elementary step MoF6* + Si* → MoF5* + SiF* on Mo(321) by harmonic transition-state theory on RPBE//rev-vdW-DF2 (remark: only an estimate, as no saddle converged; a reactant or product has no intact minimum) => log10 kb (s⁻¹ per site, unit coverages) at 300 °C -14.4